Q: What does HSE06 give for the Zr-Ru-Zn compound ZrRu2Zn (P4/mmm)?
A: The bulk modulus K is 196 GPa.

Task: estimate the PET-OMat-S (machine-learned potential) result for the Sc-Ni-Cu compound ScNiCu (Imma) (remark: without LO-TO splitting).
Answer: top zone-centre optical mode 312 cm-1